Computed values

Formula; Symmetry; Theory; Remark; Largest atomic magnetic moment [μB]; Saturation magnetic polarisation J_s [T]; abs(P(E_F)) [%]; Energetic preference for ferromagnetism over the lowest-lying alternative ordering [meV per magnetic atom]
monoclinic KGaRu₂O₆; #12; r²SCAN+rVV10; the magnetic order is undecided; 0.60; 0.16; 100; 0.0